When dissociation of adsorbed cyclo[CCH2CH2CHCHCH2CH2CH] into cyclo[CCH2CH2CCHCH2CH2CH]* and H* on Ir(211) is calculated with optB88-vdW//rev-vdW-DF2 (remark: the same calculation in rev-vdW-DF2 missed its lab check), the E_TS − E_IS, with the adsorbed reactant as initial state is 0.30 eV.

When the SiH2N(CH3)2 adsorbate on the Ni/Si-terminated NiSi(111) facet is calculated with r2SCAN+rVV10//rev-vdW-DF2 (remark: the same calculation in rev-vdW-DF2 missed its lab check), the formation energy w.r.t. CH4(g) + NH3(g) + SiH4(g) + H2(g) is -0.10 eV.